Calculated properties

With DFT-r2SCAN, we obtain for HfPdAs in P$\bar{6}$2m, #189 an ω$_{p}$ of 2.7 eV, an rms electron speed at E$_{F}$ of 0.31 ×10⁶ m/s, an electron–phonon coupling-weighted log-average phonon energy ħω_log of 9.9 meV, an α²F(ω)/ω-weighted RMS phonon energy of 12 meV, a λ⟨ω²⟩ of 120 meV² and a median phonon energy weighted by α²F(ω)/ω of 9.1 meV.
With DFT-r2SCAN, we obtain for ScMo in P4/nmm, #129 an ω$_{p}$ of 3.9 eV, an rms electron speed at E$_{F}$ of 0.41 ×10⁶ m/s, a spin-summed density of states at the Fermi energy of 0.65 per eV per atom, an electron-phonon interaction constant λ$_{el}$-ph of 0.26, a transport electron-phonon coupling constant of 0.25 and a λ$_{tr}$-weighted median phonon energy of 22 meV.
Calculations on Ti4GeN3 in P63/mmc with DFT-r2SCAN yield an ω$_{p}$ of 4.3 eV, an rms electron speed at E$_{F}$ of 0.43 ×10⁶ m/s, a spin-summed density of states at the Fermi energy of 0.43 per eV per atom, an electron-phonon interaction constant λ$_{el}$-ph of 0.55, a transport electron-phonon coupling constant of 0.59 and a λ$_{tr}$-weighted median phonon energy of 30 meV.
Calculations on famatinite Cu3SbS4 in I-42m with PBEsol + SOC yield an ω$_{p}$ of 1.8 eV, an rms electron speed at E$_{F}$ of 0.32 ×10⁶ m/s, an electron–phonon coupling-weighted log-average phonon energy ħω_log of 15 meV, an α²F(ω)/ω-weighted RMS phonon energy of 22 meV, a λ⟨ω²⟩ of 120 meV² and a median phonon energy weighted by α²F(ω)/ω of 12 meV.